Calculated properties

vacuum-separated ZrO₂ (001) slab containing 6 cation planes and constructed from the non-centrosymmetric orthorhombic structure (space group Pca2_1), c polar, 53 Å² 1×2 cell, 2 × (OH⁻ on the P+ surface, H⁺ on the P− surface), 1 Be replacing Zr in the outermost cation layer at P+, 1 oxygen vacancy per cell / r2SCAN+rVV10 (remark: this method missed its lab check; includes a lasting rearrangement of the host; includes a rearrangement of a face with the dopants in the middle) / Be segregation energy relative to the film center, negative when favorable -0.726 eV per Be
amorphous InZnO_x (In/Zn = 1/5), O atom (bonded to 2 In and 3 Zn at 2.04 to 2.52 Å), non-defective cell, melt-quench realization 5 / r2SCAN with semicore states (remark: such values missed their lab check; a learned potential made the glass) / ¹⁷O C_Q -0.97 MHz
TiCl₄* on Si-terminated C54-TiSi₂(111) with 8.8 preadsorbed CH₃* per nm², supercell area of 1.36 nm² / RPBE//rev-vdW-DF2 (remark: the same calculation in rev-vdW-DF2 missed its lab check on clean surfaces; the surface itself rearranges; an adsorbed state may be short-lived; may include a further rebuilding of the surface) / adsorbate binding energy (negative = attractive) 0.06 eV
hafnium zirconate (HfZrO₄) [Pc, #7], C–F complex (C(O)–F(O)), polar orthorhombic phase, Hf and Zr in alternate (001) planes, charge -2, spin 1/2, on the O site with 1 Hf and 2 Zr at a mean 2.11 Å and the O site with 2 Hf and 2 Zr at a mean 2.19 Å, about C1 symmetry, nucleus: Hf with 7 O at 2.03 to 2.26 Å, 3.38 Å from the atom with the most spin / r2SCAN on HSE06 geometries / integrated spin magnetization in the atom's Voronoi volume 0.022 electrons
bare Mo(110) surface, ordered monolayer of the phosphonic acid C11H26NO3P (R-PO(OH)2 → RPO3H* + ½ H2, R = 11-aminoundecyl), molecular coverage 3.58 nm⁻², 1 per periodic cell / optB88-vdW on rev-vdW-DF2 geometries (remark: this kind of calculation missed its lab check; such changes were mostly too negative; noisy by about 0.05 eV) / ΔΦ -1.86 eV
ZrO₂(001) (monoclinic, hydroxylated, 7.5 bridging OH/nm²), band of the bend of OH bonded to two Zr (the 2nd highest in wavenumber of 3 such; 3 modes per cell) at the reacting site before the step O-H* + MoO2Cl2 → O-MoO2Cl* + HCl, 1.1 nm² surface cell / r2SCAN+rVV10 (remark: not checked against measurements) / infrared band strength per cell for out-of-plane polarisation 40 km/mol
ferroelectric orthorhombic hafnium dioxide, Al–La complex (Al(Hf)–La(Hf)), most stable configuration of each charge state / hybrid DFT (HSE06) (remark: not checked against measurements) / trace of the relaxation volume tensor for q = -2, EF at the VBM 10.1 Å³ / defect relaxation volume in charge state -2 at EF = E_CBM 7.3 Å³ / formation energy shift per percent of tensile biaxial (001) strain, q = -2, at EF = EV -171 meV/% / formation energy change per unit tensile strain under [100] uniaxial stress, q = -2, EF at the valence band maximum -10 meV/%
α-aluminium oxide [R3̄c, #167], C–vacancy complex (C(Al)–V(O)), total magnetic moment 1 μB for q = 0 and 2 μB for q = -1 / r2SCAN + one-dimensional multiphonon theory with HSE06 coupling (remark: it has rearranged away from the named sites; one charge is never the lowest (negative U); the same atoms are lower as another defect; a lower electronic state was found; the carrier changes its orbital on the way; one vibration describes it poorly; from an extrapolated curve; such values missed their lab check badly, and real capture can be far faster) / direct NMP electron capture cross section, 300 K, charge state 0 4.9e-14 cm²
Mo atom dissolved interstitially in amorphous Y₂O₃, q = 0, mean over supercells / DFT (r2SCAN) (remark: a learned potential made the glass; charge or spin leaves the guest in some cells) / Bader charge of Mo at the start of migration 0.56 e / net spin moment at the initial site of the migration path 2 μ_B / dNN(Mo) in the initial state of migration 2.05 angstrom / strain energy of the glass in the initial state of migration 0.00 eV
Ga₇AlAs₈ (gallium aluminum arsenide) [F4̄3m, #216], Ru interstitial, chemically ordered alloy / hybrid DFT (HSE06) (remark: a lower state may be missing; spin-orbit coupling matters here, and is left out; less sure for a partly filled d or f shell; this method missed its lab check) / (+1/0) donor level above the valence band 0.65 eV / (+1/0) donor level below the conduction band 0.83 eV
the gas-phase dissociative electron attachment e⁻ + TeH(NEt2) → TeH⁻ + NEt2 / ωB97M-V//ωB97X-D3(BJ) (remark: not checked against measurements) / Eth (thermochemical, 0 K) -0.39 eV
phosphorus diffusion along the (112̄3)[11̄00] symmetric tilt grain boundary in hexagonal close-packed ruthenium / DFT-PBEsol (remark: the same calculation in r2SCAN missed its lab check) / energy of P in the substitutional position above its ground-state configuration there 0.00 eV / substitutional phosphorus–ruthenium vacancy pair energy relative to the most stable phosphorus state there 1.22 eV / P interstitial(cy) energy relative to the P ground-state configuration there 0.14 eV
SiHCl₃ on the CH₂CHCH₂-modified CoSi₂(111) slab (silicon termination, initial CH₂CHCH₂ surface density 6.3 per nm²), supercell area of 1.12 nm² / RPBE//rev-vdW-DF2 (remark: the same calculation in rev-vdW-DF2 missed its lab check on clean surfaces; the surface itself rearranges; the search may have missed a lower arrangement of the layer) / adsorbate binding energy (negative = attractive) 0.19 eV / ΔE_ads relative to the clean surface (positive = weaker adsorption) -0.03 eV
single Cl adatom on the Ag(110) surface / transition-state theory on r2SCAN+rVV10 (remark: this method missed its lab check on barriers; only a scale, as the barrier is under 3 kT) / k_hop,2 per path, second-easiest direction (T = 25 °C) 4.6e+10 s⁻¹ / k_hop,2 per path, second-easiest direction (T = 100 °C) 6e+10 s⁻¹ / k_hop,2 per path, second-easiest direction (T = 250 °C) 8.1e+10 s⁻¹ / k_hop,2 per path, second-easiest direction (T = 400 °C) 9.6e+10 s⁻¹
the reaction NbCl5* + H* → NbCl4* + HCl* on Si-terminated NbSi2(10-12) precovered with 9.8 H per nm², 1.53 nm² cell / harmonic transition-state theory on optB88-vdW//rev-vdW-DF2 (remark: the same calculation in rev-vdW-DF2 missed its lab check on clean surfaces' barriers; the surface itself rearranges; the layer rearranges into a higher form than its reference, and a lower one may exist; may be too fast, as any rise to the separated fragments isn't counted) / log10 of the forward rate constant in site⁻¹ s⁻¹ at 200 °C and unit coverages -3.4 / log10 of the forward rate constant in site⁻¹ s⁻¹ at 300 °C and unit coverages -0.4 / log10 of the forward rate constant in site⁻¹ s⁻¹ at 400 °C and unit coverages 1.7
gas-phase reaction Ta(N(CH₃)₂)5 + BH₃ → TaH(N(CH₃)₂)4 + BH₂N(CH₃)₂ / ωB97M-V//ωB97X-D3(BJ) (remark: not checked against measurements) / ΔH of reaction at 298 K -102.4 kJ/mol / reaction free energy ΔG at 100 °C and 1 bar -116.4 kJ/mol / reaction free energy ΔG at 200 °C and 1 bar -119.8 kJ/mol / reaction free energy ΔG at 300 °C and 1 bar -123.0 kJ/mol / reaction free energy ΔG at 400 °C and 1 bar -126.1 kJ/mol